Crystal  Symmetry  Method  Remark  Result
MnHf2S4  Fd-3m  r²SCAN  -  largest local moment 3.97 μB; saturation magnetization 0.34 T; modulus of the electron spin polarization P(E_F) 4 %; E(lowest non-FM order) − E(FM) 8 meV per magnetic atom
MgCr₆Sn  Cmcm, No. 63  r²SCAN  -  largest local moment 2.91 μB; saturation magnetization 0.00 T
Ni₄Pd₄CuCd  P4/mmm, No. 123  r²SCAN  the magnetic order is undecided  largest local moment 0.90 μB; saturation magnetization 0.33 T; modulus of the electron spin polarization P(E_F) 50 %; E(lowest non-FM order) − E(FM) 0.7 meV per magnetic atom
Cr₂MoO₆  Pbcn, No. 60  r²SCAN  -  largest local moment 2.22 μB; saturation magnetization 0.00 T; E(lowest non-FM order) − E(FM) -16 meV per magnetic atom
CrSiTeO₇  P2₁/c, No. 14  r²SCAN+rVV10  the magnetic order is undecided  largest local moment 1.68 μB; saturation magnetization 0.22 T; E(lowest non-FM order) − E(FM) 0.0 meV per magnetic atom
Be₄Ni₃Al₅O₁₆  C2/m, No. 12  HSE06  -  largest local moment 0.86 μB; saturation magnetization 0.05 T; E(lowest non-FM order) − E(FM) -4 meV per magnetic atom
Co2Hf2NbN5  C2/m  r²SCAN  -  largest local moment 2.17 μB; saturation magnetization 0.00 T; E(lowest non-FM order) − E(FM) -110 meV per magnetic atom
PrCd3O5  P-6m2  r²SCAN  4f moments left out; the magnetic order is undecided  largest local moment 0.30 μB; saturation magnetization 0.08 T; modulus of the electron spin polarization P(E_F) 100 %; E(lowest non-FM order) − E(FM) 0.0 meV per magnetic atom
Dy₂Mn₃Co₇  P3̄m1, No. 164  r²SCAN  4f moments left out; the magnetic order is undecided  largest local moment 3.93 μB; saturation magnetization 1.51 T; modulus of the electron spin polarization P(E_F) 26 %; E(lowest non-FM order) − E(FM) 4 meV per magnetic atom
Co₃MnF₁₂  P1̄, No. 2  r²SCAN+U  the magnetic order is undecided  largest local moment 3.11 μB; saturation magnetization 0.37 T; E(lowest non-FM order) − E(FM) -60 meV per magnetic atom
GaCrMoTe₄  Cm, No. 8  r²SCAN+rVV10  the magnetic order is undecided  largest local moment 3.49 μB; saturation magnetization 0.19 T; modulus of the electron spin polarization P(E_F) 83 %; E(lowest non-FM order) − E(FM) -12 meV per magnetic atom
Sr₄CuO₅  Cmcm, No. 63  r²SCAN  -  largest local moment 0.51 μB; saturation magnetization 0.00 T
ZrMnP₂S  I4/mmm, No. 139  r²SCAN+rVV10  -  largest local moment 4.08 μB; saturation magnetization 0.00 T; modulus of the electron spin polarization P(E_F) 0.00 %; E(lowest non-FM order) − E(FM) -12 meV per magnetic atom
CaCu₃Ni₂W₂O₁₂  Pn3̄, No. 201  r²SCAN  -  largest local moment 1.65 μB; saturation magnetization 0.00 T; E(lowest non-FM order) − E(FM) -5 meV per magnetic atom
BaCrS2  P4/nmm  r²SCAN  the magnetic order is undecided  largest local moment 3.31 μB; saturation magnetization 0.00 T; E(lowest non-FM order) − E(FM) -4 meV per magnetic atom
BaMnTaO5  P-1  r²SCAN+U  the magnetic order is undecided  largest local moment 3.40 μB; saturation magnetization 0.23 T; E(lowest non-FM order) − E(FM) -5 meV per magnetic atom